DFT results

r²SCAN gives CaPd2AsP (space group I4/mmm) a modulus of the arsenic nuclear quadrupole coupling e²Qq/h of 91.7 MHz, a highest As NQR frequency of 45.8 MHz, a principal component of the electric field gradient at the phosphorus site of 1.43 ×10²¹ V/m² and an electric field gradient asymmetry η at the phosphorus nucleus of 0.00.

r²SCAN+rVV10 predicts that C8H16LiNO (space group P-1) has a modulus of the oxygen nuclear quadrupole coupling e²Qq/h of 11.4 MHz, a highest O NQR frequency of 3.08 MHz, a principal component of the electric field gradient at the nitrogen site of -11.2 ×10²¹ V/m², an electric field gradient asymmetry η at the nitrogen nucleus of 0.04, a modulus of the nitrogen nuclear quadrupole coupling e²Qq/h of 5.52 MHz and a highest N NQR frequency of 4.20 MHz.

r²SCAN+U gives LaMoO4 (space group I41/a) a modulus of the molybdenum nuclear quadrupole coupling e²Qq/h of 2.08 MHz, a highest Mo NQR frequency of 0.624 MHz, a principal component of the electric field gradient at the oxygen site of 3.97 ×10²¹ V/m², an electric field gradient asymmetry η at the oxygen nucleus of 0.99, a modulus of the oxygen nuclear quadrupole coupling e²Qq/h of 2.46 MHz and a highest O NQR frequency of 0.652 MHz.

r²SCAN+rVV10 gives KTlSrCl6 (space group P-31c) a modulus of the chlorine nuclear quadrupole coupling e²Qq/h of 24.9 MHz and a highest Cl NQR frequency of 12.7 MHz.

r²SCAN+rVV10 predicts that C16H16N2OS (space group P-1) has a modulus of the sulfur nuclear quadrupole coupling e²Qq/h of 34.3 MHz and a highest S NQR frequency of 18.8 MHz.

r²SCAN+rVV10 predicts that CsEuAsS3 (space group P2_1/c) has a modulus of the europium nuclear quadrupole coupling e²Qq/h of 197 MHz, a highest Eu NQR frequency of 55.4 MHz, a principal component of the electric field gradient at the arsenic site of -18.7 ×10²¹ V/m², an electric field gradient asymmetry η at the arsenic nucleus of 0.19, a modulus of the arsenic nuclear quadrupole coupling e²Qq/h of 141 MHz and a highest As NQR frequency of 70.9 MHz.

r²SCAN+rVV10 gives C13H16N4OS (space group P-1) a modulus of the sulfur nuclear quadrupole coupling e²Qq/h of 37.7 MHz and a highest S NQR frequency of 19.3 MHz.

r²SCAN+rVV10 gives CrGeOS (space group Imm2) a modulus of the germanium nuclear quadrupole coupling e²Qq/h of 19.7 MHz, a highest Ge NQR frequency of 3.17 MHz, a principal component of the electric field gradient at the oxygen site of -8.08 ×10²¹ V/m², an electric field gradient asymmetry η at the oxygen nucleus of 0.43, a modulus of the oxygen nuclear quadrupole coupling e²Qq/h of 5.00 MHz and a highest O NQR frequency of 1.45 MHz.

r²SCAN+U gives SrCo2SbF8 (space group P-1) a modulus of the cobalt nuclear quadrupole coupling e²Qq/h of 38.4 MHz, a highest Co NQR frequency of 7.53 MHz, a principal component of the electric field gradient at the antimony site of 4.53 ×10²¹ V/m², an electric field gradient asymmetry η at the antimony nucleus of 0.92, a modulus of the antimony nuclear quadrupole coupling e²Qq/h of 59.5 MHz and a highest Sb NQR frequency of 15.9 MHz.

r²SCAN+U gives LiInUCl6 (space group P-31c) a modulus of the indium nuclear quadrupole coupling e²Qq/h of 24.4 MHz, a highest In NQR frequency of 4.06 MHz, a principal component of the electric field gradient at the chlorine site of 3.61 ×10²¹ V/m², an electric field gradient asymmetry η at the chlorine nucleus of 0.97, a modulus of the chlorine nuclear quadrupole coupling e²Qq/h of 7.12 MHz and a highest Cl NQR frequency of 4.08 MHz.

r²SCAN+U predicts that Ba2CuMo2F14 (space group C2/c) has a modulus of the copper nuclear quadrupole coupling e²Qq/h of 73.3 MHz, a highest Cu NQR frequency of 36.8 MHz, a principal component of the electric field gradient at the molybdenum site of -10.8 ×10²¹ V/m², an electric field gradient asymmetry η at the molybdenum nucleus of 0.48, a modulus of the molybdenum nuclear quadrupole coupling e²Qq/h of 5.73 MHz and a highest Mo NQR frequency of 1.65 MHz.

r²SCAN gives Hf2VS4 (space group C2/m) a modulus of the vanadium nuclear quadrupole coupling e²Qq/h of 2.26 MHz and a highest V NQR frequency of 0.442 MHz.

r²SCAN gives hexagonal YPO4 a modulus of the oxygen nuclear quadrupole coupling e²Qq/h of 4.57 MHz and a highest O NQR frequency of 1.34 MHz.

r²SCAN+rVV10 gives Rb2LiRhBr6 (space group P-3m1) a modulus of the lithium nuclear quadrupole coupling e²Qq/h of 0.021 MHz, a highest Li NQR frequency of 0.011 MHz, a principal component of the electric field gradient at the rhodium site of 0.51 ×10²¹ V/m², an electric field gradient asymmetry η at the rhodium nucleus of 0.00, a principal component of the electric field gradient at the bromine site of 38.0 ×10²¹ V/m² and an electric field gradient asymmetry η at the bromine nucleus of 0.10.

r²SCAN+rVV10 predicts that KLaTe4 (space group P4/nbm) has a modulus of the lanthanum nuclear quadrupole coupling e²Qq/h of 8.99 MHz, a highest La NQR frequency of 1.93 MHz, a principal component of the electric field gradient at the tellurium site of 73.4 ×10²¹ V/m² and an electric field gradient asymmetry η at the tellurium nucleus of 0.14.

r²SCAN predicts that CaScIO6 (space group P-31c) has a modulus of the scandium nuclear quadrupole coupling e²Qq/h of 18.4 MHz, a highest Sc NQR frequency of 3.95 MHz, a principal component of the electric field gradient at the iodine site of 0.91 ×10²¹ V/m², an electric field gradient asymmetry η at the iodine nucleus of 0.00, a modulus of the iodine nuclear quadrupole coupling e²Qq/h of 15.1 MHz and a highest I NQR frequency of 4.54 MHz.

r²SCAN gives Sr2ScAg3Sn4 (space group P-4m2) a modulus of the scandium nuclear quadrupole coupling e²Qq/h of 5.88 MHz and a highest Sc NQR frequency of 1.26 MHz.

r²SCAN+rVV10 gives La3MgAlTe7 (space group P6_3) a modulus of the magnesium nuclear quadrupole coupling e²Qq/h of 0.295 MHz, a highest Mg NQR frequency of 0.089 MHz, a principal component of the electric field gradient at the aluminum site of 0.33 ×10²¹ V/m², an electric field gradient asymmetry η at the aluminum nucleus of 0.00, a modulus of the aluminum nuclear quadrupole coupling e²Qq/h of 1.18 MHz and a highest Al NQR frequency of 0.354 MHz.

r²SCAN+rVV10 predicts that Mg3Ge2O5(OH)4 (space group P31m) has a modulus of the germanium nuclear quadrupole coupling e²Qq/h of 28.8 MHz and a highest Ge NQR frequency of 4.81 MHz.

r²SCAN predicts that La2Pt3ZnP4 (space group P-4m2) has a modulus of the zinc nuclear quadrupole coupling e²Qq/h of 7.59 MHz and a highest Zn NQR frequency of 2.28 MHz.

r²SCAN+rVV10 gives K2BiHCl6 (space group P1) a modulus of the hydrogen nuclear quadrupole coupling e²Qq/h of 0.049 MHz and a highest H NQR frequency of 0.037 MHz.

r²SCAN+U predicts that RbCaNpBr6 (space group P-31c) has a modulus of the calcium nuclear quadrupole coupling e²Qq/h of 0.156 MHz, a highest Ca NQR frequency of 0.033 MHz, a principal component of the electric field gradient at the bromine site of -6.88 ×10²¹ V/m², an electric field gradient asymmetry η at the bromine nucleus of 0.54, a modulus of the bromine nuclear quadrupole coupling e²Qq/h of 51.3 MHz and a highest Br NQR frequency of 26.9 MHz.

r²SCAN gives BaIrZnAl2 (space group P4/mmm) a modulus of the zinc nuclear quadrupole coupling e²Qq/h of 46.2 MHz, a highest Zn NQR frequency of 13.9 MHz, a principal component of the electric field gradient at the aluminum site of -7.85 ×10²¹ V/m², an electric field gradient asymmetry η at the aluminum nucleus of 0.02, a modulus of the aluminum nuclear quadrupole coupling e²Qq/h of 27.8 MHz and a highest Al NQR frequency of 8.34 MHz.

r²SCAN gives Cs2BaPa2O7 (space group I4/mmm) a modulus of the barium nuclear quadrupole coupling e²Qq/h of 7.33 MHz, a highest Ba NQR frequency of 3.66 MHz, a principal component of the electric field gradient at the protactinium site of -0.97 ×10²¹ V/m² and an electric field gradient asymmetry η at the protactinium nucleus of 0.00.